loss of one H atom from adsorbed CH3CH2OH to the Rh(111) surface, leaving CH3CHOH* and H*, at a fluorine precoverage of 9.9 atoms per nm², supercell area of 1.01 nm² by RPBE//rev-vdW-DF2 (remark: any barrier to entering the layer is left out) -> transition-state energy referenced to the vapour-phase reactant 0.60 eV
the reaction Mo((CH3)3CN)2(N(CH3)2)2* → Mo((CH3)3CN)2(N(CH3)2)* + N(CH3)2* on Mo(321) precovered with 7.8 O per nm², 1.67 nm² cell by optB88-vdW//rev-vdW-DF2 (remark: the same calculation in rev-vdW-DF2 missed its lab check on clean surfaces' barriers; the layer rearranges into a higher form than its reference, and a lower one may exist) -> transition-state energy referenced to the vapour-phase reactant -2.38 eV, transition-state energy relative to that on the clean surface, both referenced to the gas phase 2.00 eV
surface reaction N2H4(ads) → 2 NH2(ads) on Ru(0001) with CH2CHCHCH2 preadsorbed at a coverage of 2.0 nm⁻², supercell area of 1.02 nm² by rev-vdW-DF2 (remark: this method missed its lab check on clean surfaces' barriers; any barrier to entering the layer is left out) -> transition-state energy referenced to the vapour-phase reactant -0.81 eV
Ir(CH2CHCH2)3* → Ir(CH2CHCH2)2(CH2CHCH)* + H* on Ir(111) precovered with 3.1 CH2CHCH2/nm², supercell area of 1.61 nm² by optB88-vdW//rev-vdW-DF2 (remark: the same calculation in rev-vdW-DF2 missed its lab check on clean surfaces' barriers; the barrier may be far too high, as the path may not begin at the reactant's lowest pose; any barrier to entering the layer is left out) -> transition-state energy referenced to the vapour-phase reactant -0.27 eV